[DFT-PBEsol] trigonal GeSi2 in P3m1, (11-20) facet, 7.8-Å-thick slab passivated with hydrogen: IP = 4.61 eV
[optB88-vdW] monoclinic Ca2GeO4 in P2_1/c, neutral antisite Ge on the Ca sublattice (GeCa) (site 2 of 2), vs. pure elements, 28 atoms/cell (remark: doubtful: it includes the strain energy of another functional's geometry): E_f = 5.46 eV